First-principles data

According to GGA-PBEsol, CaTaN2 in R-3m has a density of states within about 0.2 eV of the Fermi level of 0.317 states/eV per atom, a mean Fermi velocity of 6.018 10⁵ m/s, a shear modulus (Hill average) of 156.5 GPa, a Young's modulus (Hill average) of 377.6 GPa, an elastic constant C11 of 435.3 GPa and an elastic constant C12 of 101.5 GPa.
At the GGA-PBEsol level, the Al<sub>2</sub>CuCo<sub>3</sub>(110) surface in P4mm, #99 (thickness t = 3.9 Å) (remark: doubtful) shows a spin polarisation near the Fermi level of -32.64 %.
According to GGA-PBEsol, the neutral Ga self-interstitial (Ga<sub>i</sub>) in GaAg<sub>3</sub>Sr in I4mm, #107 (25-atom simulation cell) has a density of states within about 0.4 eV of the Fermi level of 0.428 states/eV per atom.
According to HSE, InCu<sub>2</sub>Ni in P4/mmm, #123 has a density of states within about 0.4 eV of the Fermi level of 0.343 states/eV per atom.